Calculated properties

Ga1 Ni1 V1 [F-43m], element: Ni | r2SCAN, harmonic | softest optical mode frequency at the Γ point (r2SCAN, negative for an unstable mode) 244 cm^-1 | frequency of the top phonon branch at Γ at the r2SCAN level, ignoring LO-TO splitting 288 cm^-1 | ω_min at cell-doubling q-points (r2SCAN, negative if imaginary) 134 cm^-1 | phonon ω_min (r2SCAN, negative if imaginary, else 0) 0 cm^-1 | maximum phonon frequency (r2SCAN) 329 cm^-1 | average phonon frequency (r2SCAN) 222 cm^-1
Al1 Be1 N1 O1 [R3m] | HSE | net magnetization 0.00 μB per atom
Hg1 In4 Ir2 Zn1 [P42/m], temperature: 600, bands: hse06, carriers: holes, doping: 19 | AMSET without the carriers' screening of phonons (r2SCAN's bands fitted to HSE06's, with spin-orbit coupling) | p-type carrier mobility at 600 K computed with AMSET 97 cm2/V·s | hole mobility μh at 600 K along the second-highest-mobility axis (AMSET) 61 cm2/V·s | relative contribution of polar optical phonons to hole scattering in the pure crystal at 600 K 96 % | inverse hole lifetime due to polar phonons in the impurity-free crystal at 600 K 41.1 per ps | hole drift mobility μ computed using AMSET at a carrier density of 10¹⁹ cm⁻³ and 600 K 90 cm2/V·s | σ (p = 10¹⁹ cm⁻³, 600 K, AMSET) 178 S/cm
Al4 C2 N2 Sr1 [P42/m] | HSE | calculated electronic band gap 2.09 eV